At the DFT-r2SCAN level, Y4GaSbS9 [Aea2] shows an electron effective mass mn* (density of states) of 3.8 m_e, an effective density of states in the conduction band at 300 K of 1.8e+20 cm⁻³, an energy separation to the next conduction band of 0.00 eV, an effective mass of holes of 2.8 m_e, an effective hole mass for density of states calculations of 5.1 m_e and an effective density of states at the valence band edge at 300 K of 2.9e+20 cm⁻³. At the r²SCAN+rVV10 level, CsRbGa2I8 [R-3] shows an average Bader volume per Cs atom of 42.7 Å3, an average Bader volume per Rb atom of 31.4 Å3, an average Bader volume per Ga atom of 15.3 Å3 and an average Bader volume per I atom of 54.4 Å3. At the DFT-r2SCAN level, SrCu6Al6 [Immm] shows an imaginary part of the interband dielectric function at 3 eV of 16 and an imaginary part of the interband dielectric function at 5 eV of 6.4. At the r²SCAN+rVV10 level, Cs2KTl3Cl6 [C2/m] shows a magnitude of CQ(K) of 2.33 MHz and a highest K NQR frequency of 1.28 MHz. According to DFT-r2SCAN, RhPdZnSn [I-4m2] has a real dielectric function ε1(633 nm) of -0.62 and an ε2 at 633 nm of 9.6. At the r²SCAN+U shifted to the HSE06 gap level, brownmillerite Sr2Fe2O5 [Pbcm] shows a photon energy hν at the 1 per micron onset of direct absorption of 3.59 eV, a theoretical E_onset − Eg of 0.33 eV, a photon energy hν at the 10 per micron onset of direct absorption of 4.10 eV, a direct absorption coefficient at 589 nm of 0.00 per μm and an ideal solar cell efficiency for a 0.5 μm thick absorber with direct absorption only of 1.1 %. According to DFT-r2SCAN, ScPtIn [P-62m] has a plasma frequency ωp of 3.72 eV, a square root of the mean-square Fermi velocity of 3.63 ×10⁵ m/s, a product of resistivity and mean free path of 15.2 ×10⁻¹⁶ Ω m², a lowest free-carrier plasma energy of 3.13 eV, a maximum Drude plasma frequency of 4.68 eV and a ρλ along the most favorable axis of 9.44 ×10⁻¹⁶ Ω m². According to r²SCAN+U, K2PuI4Br2 [C2/m] has an average Bader volume per K atom of 25.8 Å3, an average Bader volume per Pu atom of 20.3 Å3, an average Bader volume per I atom of 54.3 Å3 and an average Bader volume per Br atom of 43.9 Å3.